First-principles data

r²SCAN+D3(BJ) predicts that LiTaO2 in P63/mmc has a hole mass (harmonic mean over directions) of 0.659 m_e.
r2SCAN gives Ag2Sc2Ba2S4TeSe in Amm2, orthorhombic (remark: doubtful) a hole mass (harmonic mean over directions) of 0.612 m_e.
r2SCAN gives ZnMg4S2Te3 in Imm2, orthorhombic a hole mass (harmonic mean over directions) of 0.595 m_e and a highest zone-centre vibration of the computed cell of 356.6 cm⁻¹.
r2SCAN gives MgCd4SeTe4 in I-4m2, tetragonal a hole mass (harmonic mean over directions) of 0.285 m_e.